Calculated properties

crystal  symmetry  functional  result
Ti6Ni17Ge4Si3  I4mm  PBEsol  energy of formation -0.63 eV per atom
cadmium gallate (CdGa2O4)  R-3m  HSE06  least vertical distance from the electrons' band to the next, near its edge, in HSE06, up to 5 eV 2.95 eV